1. La3CS2 (C2/c, monoclinic): DFT-r2SCAN shear modulus 46.7 GPa, Young's modulus 118 GPa, Poisson ratio 0.26, density 5.59 g/cm³, hydrostatic bulk modulus 82.4 GPa, universal anisotropy index 0.46
2. TaB (Cmcm): DFT-r2SCAN states at Fermi level with spin-orbit coupling 0.19 per eV per atom, cohesive energy with spin-orbit coupling 7.74 eV/atom
3. Nb5HfC4 (C2/m, monoclinic): DFT-r2SCAN field gradient Vzz (Hf) -0.97 ×10²¹ V/m², field gradient's asymmetry (Hf) 0.68, quadrupole coupling size (Hf) 79.3 MHz, highest NQR line (Hf) 16.1 MHz
4. BaSrPdCu (R3m): r2SCAN+rVV10 colour CIELAB (L*) 71, colour CIELAB (a*) 2, colour CIELAB (b*) 4, colour CIELAB (C*) 5
5. ZnRu2NiSc4 (R-3m, rhombohedral): DFT-r2SCAN interband ε2 (0.5 eV) 84, interband ε2 (0.75 eV) 53, interband ε2 (1 eV) 47, interband ε2 (1.25 eV) 29, interband ε2 (1.5 eV) 15, interband ε2 (2 eV) 11
6. Al12Pd7Ca2 (P-6, hexagonal): DFT-r2SCAN reflectance (450 nm) 48 %, reflectance (550 nm) 54 %, reflectance (633 nm) 58 %, reflectance (650 nm) 59 %
7. PdCs2H4F10 (P2_1/c, monoclinic): DFT-r2SCAN nearest neighbours (H–F) 0.96 Å, nearest neighbours (Pd–F) 1.91 Å, nearest neighbours (Cs–F) 3.09 Å
8. AuAgPd2Ca4 (R-3m, rhombohedral): DFT-r2SCAN volume 22.9 Å³/atom
9. UCuKTe3 (Cmcm, orthorhombic): r2SCAN+rVV10 mean electron mass 2.40 m_e
10. Ag3Ru2La4 (C2/c, monoclinic): DFT-r2SCAN electrons per atom (filled shells, Ag 4d) 9.8, band centre from the Fermi level (filled shells, Ag 4d) -4.98 eV
11. IrRh2CoLa6 (R3, rhombohedral): DFT-r2SCAN states at the Fermi level 0.49 per eV per atom
12. PuLaLi2Se4 (P2/m, monoclinic): r2SCAN+rVV10 sizes of spin moments (with spin-orbit coupling, Pu) 4.64 μB
13. Ga4RhNiY2 (Amm2, orthorhombic): DFT-r2SCAN nearest neighbours (Ni–Ga) 2.48 Å, nearest neighbours (Rh–Ga) 2.57 Å, nearest neighbours (Y–Ni) 2.86 Å, nearest neighbours (Y–Rh) 2.87 Å
14. NpMgPbO6 (P-31c, trigonal): DFT-r2SCAN field gradient Vzz (Pb) 1.06 ×10²¹ V/m², field gradient's asymmetry (Pb) 0.00, field gradient Vzz (Mg) 0.32 ×10²¹ V/m², field gradient's asymmetry (Mg) 0.00, quadrupole coupling size (Mg) 1.54 MHz, highest NQR line (Mg) 0.462 MHz
15. Ba2BS6 (P2_1/c, monoclinic): r2SCAN+SOC valence spin splitting 0.00 meV, valence spin splitting coefficient α 0.00 eV Å, conduction spin splitting 0.00 meV, conduction spin splitting coefficient α 0.00 eV Å
16. Pt2LiNa2O6 (C2/m, monoclinic): DFT-r2SCAN plasma frequency 1.13 eV, rms Fermi velocity 1.06 ×10⁵ m/s, resistivity times mean free path 45.2 ×10⁻¹⁶ Ω m², lowest plasma frequency 0.47 eV, highest plasma frequency 1.44 eV, resistivity times mean free path along best axis 28.9 ×10⁻¹⁶ Ω m²